{"formula": "HfZr2", "sg": "P6/mmm", "case": "(10-10) surface, 4.3 Å film", "measured": "bulk HfZr2 (phase not stated): band gap = 0 eV (a metal, no gap)", "xc": "HISS", "computed band gap [eV]": 0.0}
{"formula": "orthorhombic La3In5", "sg": "Cmcm", "case": "Ga atom occupying an In lattice site (GaIn) (site 2 of 3), 10% Ga", "xc": "r²SCAN", "lattice constant a [Å]": 10.39, "lattice constant b [Å]": 8.468, "lattice constant c [Å]": 10.59, "mean distance from the doped site to its 10 nearest neighbours [Å]": 3.296, "change in volume per atom [%]": -1.682}
{"formula": "Pb2FeTaO6", "sg": "I4/m", "case": "(100) surface, 5.6 Å film", "xc": "r2SCAN+rVV10", "remark": "not the ground state", "computed band gap [eV]": 1.5}
{"formula": "Mg3Au4Zn", "sg": "P4/mmm", "case": "(110) surface, 9.2 Å film", "xc": "HSE06", "computed band gap [eV]": 0.0}
{"formula": "HfMoPt4Si6", "sg": "Pm", "case": "Ge substituting for Si (next to 2 Hf, 2 Mo and 2 Pt), 1 in 12", "xc": "r²SCAN", "substitution energy [eV]": 0.4}
{"formula": "AuSn", "sg": "P4/mmm", "case": "(110) surface, 19.5 Å film", "xc": "PBEsol+D3(BJ)", "remark": "doubtful: it includes the strain energy of another functional's geometry", "surface energy [J/m²]": 1.0}
{"formula": "tetragonal CaPd2Ag4", "sg": "I4/mmm", "case": "neutral missing Pd atom (VPd), 28-atom cell, from the pure elements", "xc": "LDA", "remark": "doubtful: it includes the strain energy of another functional's geometry", "formation energy [eV]": 2.0}
{"formula": "orthorhombic CaPd2Sb", "sg": "Pnma", "case": "(110) surface, 7.8 Å film", "xc": "r²SCAN", "work function [eV]": 4.2}
{"formula": "cubic SrRu4Sb12", "sg": "Im-3", "case": "Ga atom occupying a Sb lattice site (GaSb), 1 in 24", "xc": "r²SCAN", "remark": "doubtful: a label or description may not fit the structure that was computed", "mean distance from the doped site to its 4 nearest neighbours [Å]": 2.746}
{"formula": "MgPtPdAu", "sg": "Pmmm", "case": "neutral Au vacancy, 32-atom cell, from the pure elements", "xc": "MACE-MPA-0 (machine-learned potential)", "formation energy [eV]": 1.7}
{"formula": "Sc2SiTe", "sg": "R-3m", "xc": "r²SCAN", "lattice constant a [Å]": 3.993, "lattice constant c [Å]": 20.13, "density [g/cm³]": 4.402, "mean distance to the nearest neighbour [Å]": 2.790, "shortest distance between two atoms [Å]": 2.723}
{"formula": "MnCrAlO4 spinel", "sg": "Imma", "case": "neutral missing Al atom (VAl), 28-atom cell", "xc": "r2SCAN+rVV10", "net spin moment of the cell [μB]": 8.973, "largest spin moment on one atom [μB]": 4.053}
{"formula": "tetragonal ScZrSi", "sg": "P4/nmm", "xc": "MACE-MPA-0 (machine-learned potential)", "lowest optical phonon at the zone centre (negative if imaginary) [cm⁻¹]": 110.9}
{"formula": "B2 ThSb", "case": "(110) surface, 8.1 Å film", "xc": "HSE06", "density of states within about 0.2 eV of the Fermi level [states/eV per atom]": 0.667}
{"formula": "tetragonal Ti2WRh", "sg": "P4/mmm", "case": "(110) surface, 8.7 Å film", "xc": "r2SCAN+rVV10", "density of states within about 0.2 eV of the Fermi level [states/eV per atom]": 1.014}
{"formula": "W3Se2Te4", "sg": "P3m1", "case": "Sb substituting for Se (site 2 of 2), 1 in 8", "xc": "r2SCAN+rVV10", "lattice constant a [Å]": 3.464, "lattice constant c [Å]": 21.47, "mean distance from the doped site to its 3 nearest neighbours [Å]": 2.754, "change in volume per atom [%]": 0.670}
{"formula": "rhombohedral SrMg2Rh", "sg": "R3m", "case": "neutral missing Rh atom (VRh), 32-atom cell, from the pure elements", "xc": "r²SCAN", "formation energy [eV]": 1.3}
{"formula": "PdFeTe2", "sg": "P-3m1", "case": "(10-10) surface, 10.3 Å film", "xc": "r2SCAN+rVV10", "density of states within about 0.2 eV of the Fermi level [states/eV per atom]": 0.565, "spin polarisation near the Fermi level [%]": -33.43, "largest spin moment on one atom [μB]": 3.280}
{"formula": "orthorhombic TiPt2Ga", "sg": "Pmmn", "case": "Ge atom occupying a Ga lattice site (GeGa), 1 in 8", "xc": "r2SCAN+D3(BJ)+SOC", "density of states within about 0.4 eV of the Fermi level [states/eV per atom]": 0.522}
{"formula": "cubic MgRh2Si", "sg": "Fm-3m", "case": "neutral missing Mg atom (VMg), 32-atom cell", "xc": "AM05", "density of states within about 0.4 eV of the Fermi level [states/eV per atom]": 0.252}
{"formula": "MgZrAl", "case": "thin (10-10)-oriented layer, about 14 Å thick (on the ordered crystal's own axes)", "xc": "HISS", "work function [eV]": 4.0}
{"formula": "rhombohedral SrAg2Zn", "sg": "R3m", "case": "(11-20) surface, 9.1 Å film", "xc": "r2SCAN+rVV10", "work function [eV]": 3.5}
{"formula": "tetragonal Mg4RhNi", "sg": "P4/mmm", "case": "neutral missing Ni atom (VNi), 24-atom cell", "xc": "GGA-PBEsol", "density of states within about 0.4 eV of the Fermi level [states/eV per atom]": 0.423}
{"formula": "tetragonal FePt6Cu", "sg": "P4/mmm", "case": "Ga atom occupying a Cu lattice site (GaCu), 1 in 4", "xc": "r²SCAN", "density of states within about 0.4 eV of the Fermi level [states/eV per atom]": 0.729, "spin polarisation near the Fermi level [%]": -3.42, "largest spin moment on one atom [μB]": 3.491}